LaAsO4 (I41/amd) by LDA (remark: doubtful) => minimum first-shell coordination distance d_min of As 1.703 Å, d_max from As to its first coordination shell 1.703 Å